crystal	system	functional	Cu–N_ring bond distance [Å]	r(Cu-OH) [Å]	shortest Cu–O(aqua) bond length [Å]	maximum Cu–O(water) bond length [Å]
aqueous [Cu(C2H4N4)(OH)(H2O)3]⁺	square pyramidal, doublet, ligand bound by 1 ring N, protonated at ring N; ligand, in any protonation state: 3-amino-1,2,4-triazole	B3LYP-D4/C-PCM with no outer waters	1.994	1.912	2.061	2.356